First-principles data

At the DFT-PBEsol level, Ca2V2O7 (space group P-1) (-1.5% uniaxial strain along [010]) (remark: without LO-TO splitting) shows a highest optical phonon frequency at Γ of 935 1/cm.
According to DFT-HSE06, Hf2GaC (space group P63/mmc) has a B_0 of 149 GPa.
At the r2SCAN+SOC level, InGa2Al3Sb6 (space group P3m1) (-1% biaxial strain in the (11-20) plane) shows a mean atomic volume of 30 Å³ per atom.
At the DFT-r2SCAN level, PtPdSi4 (space group P4/mmm) shows a DOS within ~0.2 eV of E_F of 0.286 states/eV per atom.
At the revTPSS level, TiW2MoS2Se6 (space group Pmm2) (remark: doubtful: it includes the strain energy of another functional's geometry) shows an alloy formation enthalpy from the Pmm2 parent compounds W3MoS2Se6 and Ti3MoS2Se6 of 20.07 meV atom⁻¹.
According to PET-MAD-S 1.6 (machine-learned potential), Cd3Hg3Se2Te4 (space group Cm) (+2.4% uniaxial strain along [010]) has a lowest zone-center optical phonon frequency (negative if imaginary) of 21.11 1/cm.
According to DFT (LDA), SnSi2 (space group C2/m) (on the lattice of GeSi2) has a DOS within ~0.2 eV of E_F of 0.038 states/eV per atom.
According to WC, KTaP2 (space group I-42d) has an average electron effective mass of 0.69 m₀.